Computed values

At the G0W0@ωB97X-D3(BJ)//ωB97X-D3(BJ) level, gaseous GeMe(NMe2) (name: (dimethylamido)(methyl)germanium) shows a binding energy of occupied level 1 counted down from the HOMO, degenerate levels counted once of 8.4 eV, a binding energy of occupied level 2 counted down from the HOMO, degenerate levels counted once of 8.9 eV, a binding energy of occupied level 3 counted down from the HOMO, degenerate levels counted once of 11.3 eV, a binding energy of occupied level 4 counted down from the HOMO, degenerate levels counted once of 13.1 eV, a binding energy of occupied level 5 counted down from the HOMO, degenerate levels counted once of 13.8 eV and a binding energy of occupied level 6 counted down from the HOMO, degenerate levels counted once of 14.6 eV.